At the r2SCAN meta-GGA level, a (001) slab of tetragonal Al4Os4Ge3 (P-4c2) shows an ionization potential (IP) of 4.5 eV. At the r2SCAN meta-GGA level, the (101) surface of Zn3TiVN5 (P21) shows an ionization potential (IP) of 5.2 eV. At the r2SCAN+rVV10 level, a (010) slab of orthorhombic NOF3 (Pnma) shows an ionization potential (IP) of 10.0 eV. According to r2SCAN+U, a (11-2) slab of monoclinic Cu2PbO2 (C2/c) has an ionization potential (IP) of 4.8 eV.